DFT results

With r2SCAN on r2SCAN+rVV10 geometries, we obtain for an O atom (in C4H12NO3Si; bonded to H and O; accepting 2 H bonds from O, donating an H bond to O) of the adsorbed product of the step O-SiMe2(NMe2)* + O3 → O-SiMe2(NMeCH2-OOOH)* (earlier: SiMe2(NMe2)2 binds at O-H and loses NMe2 as HNMe2) on α-cristobalite SiO2(101) with 4.9 single silanols per nm² (coverage 0.61 per nm²) (remark: the product may have lower forms; less sure, as electrons probably drifted into a level that the hole pulls down) a Bader charge of O (with the core hole, counting its charge) of -0.40 e and an adsorbate's gain of Bader electrons with the core hole (which overstates the charge transfer) of 0.13.
With PBEsol on rescaled r2SCAN geometries, we obtain for cleavage through a sheet of interstitial Li in the (10-10) plane of AlN (P63mc) (wurtzite structure, 1.62 Li per nm² or 1 per 4 primitive cells of the plane, neutral cell, cut between atomic planes 1.79 Å apart, with Al and N outermost on both sides) (remark: not checked against measurements; may depend on the slab's thickness) a change in the relaxed work of separation per Li atom (its segregation energy from the crystal to the new surface, negative if it embrittles) of -4.13 eV, a relative change in the relaxed work of separation (from the pure crystal's) of -22.7 % and a relaxed work of separation (both faces together) of 3.62 J/m².